DFT results

GeH4 adsorbed on fluorinated α-Al2O3(0001), with 15.3 bridging F per nm², coverage 0.73 per nm², intact / r2SCAN+rVV10 / shortest nonbonded distance from adsorbate Ge to surface F: 3.55 Å / largest change in Ge-H bond length on adsorption: 0.002 Å